DFT results

Q: What does hybrid DFT (HSE06) give for the (100) surface of Ag2SiS3 (space group Cmc21) (17.1 Å film)?
A: The ionization energy is 6.33 eV.

Q: What does r2SCAN+D3(BJ) give for the (100) face of As$_{4}$Ga$_{5}$P (space group No. 119) (4.0 Å film)?
A: The ionization energy is 5.43 eV.

Task: estimate the rev-vdW-DF2 result for a 2D form of GaSe (space group No. 12) (1 layer).
Answer: ionization energy 5.71 eV
When GaSe (phase not stated) is measured, the ionisation energy is 5.4 eV.

Q: What does hybrid DFT (HSE06) give for the (100) surface of AgCuIn2Te4 (space group I-42m) (9.5 Å film)?
A: The ionization energy is 5.62 eV.